Computed values

We ran PET-OMat-S (machine-learned potential) on hexagonal ZnCa2Te3 (P6_322) and found that its largest normal-mode wavenumber at the simulation cell's Brillouin-zone center is 231.3 cm-1.

We ran PET-MAD-S 1.6 (machine-learned potential) on tetragonal Ga2Ru3Ta (P4/mmm) and found that its ΔE_f is -0.49 eV atom⁻¹.

We ran LAK on Ti3Zn2Si (P4/mmm) (on the lattice of Ti3Zn2Ga) and found that its density of states within about 0.2 eV of the Fermi energy is 0.962 states/eV per atom.

When monoclinic TiNbCN (P2/m) is calculated with PET-OMat-S (machine-learned potential), the softest optical mode frequency at q = 0 (negative if unstable) is 81.99 cm-1.

We ran rSCAN on Cs3F2Br (P-3m1) (-4.5% biaxial strain in the (10-10) plane, other dimensions held) and found that its computed lowest direct bandgap is 5.057 eV.

When CaAg2Ge2 (Fmmm) is calculated with LDA, the density of states within about 0.4 eV of the Fermi energy is 0.315 states/eV per atom.

We ran PET-OMAD-S (machine-learned potential) on orthorhombic PtGe2 (Pnnm) (-2% (001) biaxial strain) and found that its softest optical mode frequency at q = 0 (negative if unstable) is 64.37 cm-1.

We ran GGA-PBEsol on monoclinic Mo5Nb3 (C2) and found that its θ_D from the mean sound velocity is 420.0 K.

When LiYS2 (I41/amd) (-0.8% biaxial strain in the (001) plane) is calculated with r²SCAN, the computed lowest direct bandgap is 2.436 eV.

We ran vdW-DF2 on cubic PdPtScY (F-43m) and found that its atomic volume is 21.2 Å3/atom.

We ran GGA-PBEsol on tetragonal GeTe3 (P4/mmm) and found that its single-crystal elastic constant C44 is 3.18 GPa and its Hill-averaged Poisson ratio is 0.377.

When TaTiC2 (P-6m2) is calculated with SCAN, the atomic volume is 10.9 Å3/atom.